one Ta atom on free-standing monolayer 1T-HfSe2 with one Se vacancy in the upper face was studied in HSE06+rVV10 on r2SCAN+rVV10 geometries (remark: the same calculation in r2SCAN+rVV10 missed its lab check; may not be converged), where its energy relative to the free atom (at the transition state for passing through) equals -3.50 eV and its energy relative to an adatom on the pristine sheet (at the transition state for passing through) equals 1.26 eV.
single Li adatom on a free-standing pristine 1T-HfS2 monolayer was studied in rev-vdW-DF2 on r2SCAN+rVV10 geometries (remark: the same calculation in r2SCAN+rVV10 missed its lab check; may not be converged), where its energy relative to the free atom (at the transition state for passing through) equals 0.82 eV.